Computed values

We ran r²SCAN on a Zn atom (bonded to 4 O; 3.65 Å from the defect) at interstitial H (charge -1; as H on metal; nearest metals Zn at 1.7 Å, Zn at 1.8 Å, Ga at 3.3 Å, In at 3.5 Å and In at 3.6 Å) in InGaZnO4 in a low-density amorphous state at 5.24 g/cm³ (remark: such values missed their lab check; a learned potential made the glass; usually not the lowest form at this charge; includes a lasting rearrangement of the glass) and found that its ⁶⁷Zn quadrupolar coupling constant C_Q is 29.1 MHz and its quadrupolar asymmetry is 0.70.